DFT results

Calculations on layered hexagonal GaN alloyed with B (4.17% of the cation sublattice), flat layers imposed (clamped to the wurtzite phase's (0001) plane at -1% biaxial strain, one quasi-random Ga46B2N48 cell) with r2SCAN+rVV10 yield an effective coordination number of gallium of 3.1, a d_mean(Ga), bond length of 1.832 Å, an effective coordination number of boron of 3.0, a d_mean(B), bond length of 1.469 Å, an effective coordination number of nitrogen of 2.9 and a d_mean(N), bond length of 1.789 Å. With DFT-r2SCAN, we obtain for Pt5Al3 [Pbam] (r2SCAN structure, axes c < a < b) a product of bulk resistivity and electron mean free path for current along a, with constant mean free path of 26.4 ×10⁻¹⁶ Ω m², a ρ₀λ product along b (constant mean free path approximation) of 14.6 ×10⁻¹⁶ Ω m², a product of bulk resistivity and electron mean free path for current along c, with constant mean free path of 22.1 ×10⁻¹⁶ Ω m² and a resistivity × mean free path (constant MFP, based on direction-averaged conductivity) of 19.8 ×10⁻¹⁶ Ω m². With r2SCAN+rVV10, we obtain for a Zr atom (bonded to 4 Cl, and to O of the surface) of intact adsorbed ZrCl4 on TiN(111) with a complete O monolayer at the would-be N positions and 1/3 ML of H bound to O (coverage 1.08 per nm²) (remark: an idealized termination) a distance from Zr to its nearest bonded Cl neighbour of 2.38 Å, a maximum Zr–Cl bond length of 2.45 Å, a Zr(adsorbate)-O(surface) bond distance of 2.04 Å and a height above the topmost non-hydrogen atom of the adsorbate-free surface of 2.2 Å. Calculations on a tellurium atom occupying an oxygen lattice site in monoclinic hafnium(IV) oxide (on the O site with 3 Hf neighbours at a mean 2.08 Å, net spin 0 μB at charge +2 and 1 μB at charge +1) with r2SCAN + one-dimensional multiphonon theory with HSE06 coupling (remark: it has rearranged away from the named sites; one charge is never the lowest (negative U); the host also self-traps holes; depends on where the coupling is taken; such values missed their lab check badly, and real capture can be far faster) yield a direct multiphonon-emission cross section for valence-band hole capture at 300 K, q = +1 of 3.9e-19 cm². With DFT-r2SCAN, we obtain for an O atom (bonded to 1 In, 1 Ga and 2 Zn at 1.84 to 2.51 Å) in glassy InGaZnO4 (defect-free, quenched sample 8) (remark: such values missed their lab check; a learned potential made the glass) a ¹⁷O quadrupole coupling constant (C_Q) of 2.62 MHz and a quadrupolar asymmetry parameter ηQ of 0.69. Calculations on a free-standing 0.63 nm thick (100) film of Mo [Im-3m] (4 atomic layers, 300 K, current along [011]) with DFT-r2SCAN (remark: not checked against measurements; magnetic here, unlike the bulk, perhaps spuriously; functionals differ widely on its moments) yield a ballistic conductance per unit width at E − EF = -0.2 eV of 10.2 G₀/nm, a ballistic conductance per unit width at E − EF = -0.1 eV of 9.42 G₀/nm, a ballistic conductance per unit width at E − EF = +0.1 eV of 8.45 G₀/nm and a ballistic conductance per unit width at E − EF = +0.2 eV of 7.81 G₀/nm. With DFT-r2SCAN, we obtain for tetragonal (P42/nmc) Hf0.5Zr0.5O2 with Ce on 12.5% of the cation sites (clamped to the polar phase's (111) plane at 0% biaxial strain, in its own lowest orientation, one quasi-random Hf14Zr14Ce4O64 cell) (remark: the same calculation in r2SCAN+rVV10 missed its lab check; the tetragonal cell is distorted, and is tetragonal only on average) a tr(ε^S)/3 (static, relative) of 40.2, a clamped out-of-plane static dielectric constant, with the fourfold axis tilted about 55° from the normal of 39.6, a smallest eigenvalue of the static εr tensor at zero strain change of 22.4, a second-largest principal static permittivity at constant strain of 48.7 and a largest principal static dielectric constant at fixed strain of 49.4. Calculations on an O atom (bonded to 1 In and 2 Ga; 2.91 Å from the defect) at an O vacancy (charge +2; the missing O was bonded to 2 In and 2 Zn; nearest metals Zn at 2.3 Å, In at 2.5 Å, Zn at 2.6 Å, In at 3.1 Å and In at 3.3 Å) in amorphous oxide with a metal composition of In:Ga:Zn = 4:2:3 with LAK on r2SCAN geometries (remark: such values missed their lab check; a learned potential made the glass) yield a ¹⁷O quadrupole coupling constant (C_Q) of 6.30 MHz. Calculations on the reaction Si3H8(g) → SiH(SiH3)2* + H* (dissociative adsorption; SiH(SiH3)2 goes to the Ge atom and H to the Si atom) at the two atoms of one dimer (bare Si and bare Ge) on hydrogen-passivated (2×1) reconstruction of the silicon (001) surface, outside the reaction site (2.36 nm² cell) with transition-state theory on r2SCAN+rVV10 (remark: this method missed its lab check on barriers) yield a log10 k_ads→TS (k in s⁻¹) at 800 °C of 11.1 and a log10 k_ads→TS (k in s⁻¹) at 1000 °C of 11.3. With DFT-HSE06, we obtain for interstitial fluorine (F_i) diffusion in anatase titanium(IV) oxide [I4_1/amd] (path: the lowest for long-range travel within one plane, charge +1) (remark: a rival form or path lies close; not checked against measurements) a migration volume (positive if pressure raises the barrier) of 1.0 Å3, a ∂Em/∂ε_biax in the (001) plane, tensile strain positive of -51 meV/%, a min. dE_m/dε over orientations (uniaxial stress ∥ [100], tensile ε > 0) of -35 meV/% and a largest (most positive) strain coefficient of the migration energy among orientations, under uniaxial tension along [100] of -5 meV/%. With DD-RSH-CAM, we obtain for interstitial P in ScAl7N8 [Cm] (an ordered alloy) (remark: this charge state isn't settled) a closest phosphorus–nitrogen distance, charge state +3 of 1.66 Å, a closest phosphorus–nitrogen distance, charge state 0 of 1.64 Å and a closest phosphorus–nitrogen distance, charge state -1 of 1.65 Å. With DFT-r2SCAN, we obtain for an O atom (bonded to 2 In and 1 Ga; 1.55 Å from the defect) at interstitial H (charge -1; as a hydroxyl; nearest metals Ga at 2.4 Å, Ga at 2.4 Å, Ga at 2.6 Å, In at 2.9 Å and In at 3.1 Å) in a-In-Ga-O (cation ratio In:Ga = 1:1) (remark: not checked against measurements; a learned potential made the glass; it may ionize in a larger cell; metals trap two of the electrons, and in HSE06 such forms are almost never as stable as charge +1; includes a lasting rearrangement of the glass; without the cell's charged background, about 0.2 eV higher per unit of positive charge; with the core hole its sign may differ) an initial-state ΔBE(O 1s) vs. the O mean in the defect-free film of 0.31 eV and an initial-state O 1s core-level binding energy shift relative to the same atom in the defect-free structure of 0.46 eV.